amorphous HfO2 (6.7 F nm⁻²), top Hf atom (originally bonded to 5 F and 1 O) carrying 1 Cl (the surface has 1 F fewer), surface area of 1.19 nm² per cell by r2SCAN+rVV10 (remark: one patch of a glass that a learned potential made; the surface is metastable, as it has a lower form) → Bader charge on Hf 2.83 e, Δz of the Hf atom (positive outward) 0.11 angstrom, shortest Hf-surface bond distance, d_min 2.04 angstrom, Nb(Hf–surface), remaining 5